DFT results

[r2SCAN with semicore states] amorphous ternary oxide containing indium and gallium in a mole ratio of 1 to 5, Ga atom (bonded to 4 O at 1.79 to 1.88 Å), defect-free, melt-quenched sample 3 (remark: such values missed their lab check; a learned potential made the glass): quadrupole coupling C_Q of ⁷¹Ga = -14.0 MHz
[HSE06 on r2SCAN geometries] amorphous In-Ga-Zn oxide (In:Ga:Zn = 2:3:1), Ga atom (bonded to 5 O; 3.69 Å from the defect) at interstitial H (charge +1; as a hydroxyl; nearest metals Zn at 2.5 Å, Ga at 2.6 Å, In at 2.6 Å, In at 2.7 Å and In at 2.7 Å) (remark: such values missed their lab check; a learned potential made the glass): quadrupole coupling C_Q of ⁷¹Ga = -14.5 MHz
[LAK on r2SCAN geometries] amorphous ternary oxide containing gallium and zinc in a mole ratio of 1 to 5, Ga atom (bonded to 4 O at 1.83 to 1.89 Å), defect-free, melt-quenched sample 7 (remark: such values missed their lab check; a learned potential made the glass): quadrupole coupling C_Q of ⁷¹Ga = -12.6 MHz
[LAK on r2SCAN geometries] amorphous ternary oxide containing indium and gallium in a mole ratio of 1 to 1, Ga atom (bonded to 5 O; to 4 O without the defect; 2.67 Å from the defect) at interstitial H (charge +1; as a hydroxyl; nearest metals Ga at 2.5 Å, In at 2.6 Å, Ga at 2.6 Å, Ga at 2.7 Å and In at 2.8 Å) (remark: such values missed their lab check; a learned potential made the glass; includes a lasting rearrangement of the glass): quadrupole coupling C_Q of ⁷¹Ga = 28.6 MHz